formula	space group	case	functional	remark	result
Zr2Ni7	C2/m	(001) surface, 17.9 Å film	HSE06 hybrid DFT	doubtful: it includes the strain energy of another functional's geometry	γ_surf 2.28 J m-2
Ca₃Ba₃As₄P₂	R32	-	r2SCAN meta-GGA	-	volume 30.8 Å3/atom
AgPd	P-6m2	(11-20) face, 5.6 Å thick film	r2SCAN meta-GGA	-	γ_surf 1.46 J m-2
Ta2VO6	P42/mnm	Re substituting for Ta, 1 in 8	DFT (PBEsol)	not the ground state; doubtful: the run may have ended in a false, metastable or unconverged electronic or spin state	substitution energy E_sub 4.00 eV
YMg₄Ca₅	P4/mmm	-	r2SCAN meta-GGA	-	cell parameter a 3.909 Å; unit-cell edge length c 21.41 Å; calculated density 1.962 g/cm³; avg. NN distance r_NN 3.458 Å; closest atom–atom distance 3.411 Å
AlTi₅	Cmmm	-	r2SCAN+D3(BJ)	-	mean density of states in a window of roughly ±0.4 eV centred on E_F 1.149 states/eV per atom
Pb₂RuKO₆	P2₁/c	(010) face, 6.3 Å thick film	r2SCAN meta-GGA	-	valence band maximum below the vacuum level 5.23 eV
Sn₃Cu₃ZnSiP₈	C2	-	r2SCAN meta-GGA	-	formation enthalpy -0.11 eV/atom
Sn₃Sb₂Se₆	P-31m	Al-for-Sn substitution (site 2 of 2), substitution level 1/9	MS-B86bl	doubtful: it includes the strain energy of another functional's geometry	substitution energy E_sub 0.07 eV
InAl₄Cu₃Ni₂	Cm	-	r2SCAN meta-GGA	-	calculated density 6.317 g/cm³; avg. NN distance r_NN 2.446 Å; cell parameter a 12.16 Å; unit-cell parameter b 4.071 Å; unit-cell edge length c 6.765 Å; interaxial angle β in the conventional cell 123.6 deg
Ba₂HgAsBi	Cmc2₁	(110) face, 9.2 Å thick film	DFT (PBEsol)	-	avg. NN distance r_NN 2.882 Å; film thickness measured between the outermost atomic centers 9.049 Å; closest atom–atom distance 2.607 Å
NiCo₃SiGe	Pmn2₁	-	PBEsol+DMFT	-	maximum long-time d-shell magnetic moment in the paramagnetic phase 0.349 μB; largest instantaneous d-shell magnetic moment 1.421 μB; mass enhancement factor 1.605
Ga₂In₂SSe₃	Pm	2D sheet, 1L	rev-vdW-DF2	-	effective mass of electrons 0.19 m0
GaNb₃C	Cmcm	Ti-for-Nb substitution (14-fold site), substitution level 1/18	DFT (PBEsol)	-	mean density of states in a window of roughly ±0.4 eV centred on E_F 0.463 states/eV per atom
Ru₂LaGeSi	I4mm	neutral missing La atom, 25-atom supercell, elemental reference states	HSE06 hybrid DFT	doubtful: it includes the strain energy of another functional's geometry	formation enthalpy 5.41 eV
GaNi₄Ta	C2/m	(100) face, 8.5 Å thick film	r2SCAN meta-GGA	-	avg. NN distance r_NN 2.467 Å; film thickness measured between the outermost atomic centers 6.669 Å; closest atom–atom distance 2.417 Å
CuRu₂NbTa₂	P4mm	(110) face, 8.5 Å thick film	DFT-LDA	doubtful: it includes the strain energy of another functional's geometry	γ_surf 2.63 J m-2
Mn23C6	Fm-3m	-	MS-B86bl	doubtful	mean density of states in a window of roughly ±0.4 eV centred on E_F 0.803 states/eV per atom; spin polarisation near the Fermi level 3.21 %; largest single-site spin moment (m_max) 3.031 μB
MnRh2Ga	Fm-3m	-	r2SCAN+rVV10	-	mean density of states in a window of roughly ±0.4 eV centred on E_F 0.572 states/eV per atom; spin polarisation near the Fermi level 61.43 %; largest single-site spin moment (m_max) 3.814 μB
Rh₃Cr	Pm-3m	-	PBEsol+DMFT	-	maximum long-time d-shell magnetic moment in the paramagnetic phase 1.969 μB; largest instantaneous d-shell magnetic moment 2.823 μB
AgKCsSb	P2₁/m	neutral Sb interstitial, periodic cell with 32 atoms	BEEF-vdW	-	total magnetic moment per cell 1 μB; largest single-site spin moment (m_max) 0.141 μB
V₂Ta₂SrO₁₁	Cm	Zr-for-Ta substitution (site 2 of 2), substitution level 1/4	N12	-	total magnetic moment per cell 0.992 μB; largest single-site spin moment (m_max) 0.179 μB
Bi₃La	I4/mmm	(100) face, 9.4 Å thick film	DFT-LDA	doubtful: it includes the strain energy of another functional's geometry	γ_surf 0.76 J m-2
Al₂NiPtTi₂	P-6m2	(11-20) face, 4.3 Å thick film	HSE06 hybrid DFT	-	vacuum work function 4.60 eV